Calculated properties

Formula & Symmetry & System & Theory & Result \\
\hline
NbO₈TaY₂ & C2 & -2.25% equibiaxial strain in (100) & DFT (PBEsol) & strain energy per atom 13.21 meV per atom; average of the two in-plane principal stresses (tension taken as positive) -7.784 GPa \\
Cd₄MgSe₂Te₃ & I-4m2 & uniaxially strained by -0.75% along [110] & PET-OMAD-S (machine-learned potential) & strain energy per atom 0.125 meV per atom; uniaxial stress (tension positive) -0.175 GPa \\